DFT results

| crystal | space group | observed | theory | P-wave velocity [km/s] | shear-wave speed [km/s] | θ$_D$ [K] |
|---|---|---|---|---|---|---|
| A15 niobium-germanium | No. 223 | longitudinal speed of sound = 5.78 km/s (300 K), transverse speed of sound = 2.9 km/s (300 K), Debye temperature = 302 K | PBEsol | 5.61 | 2.75 | 360 |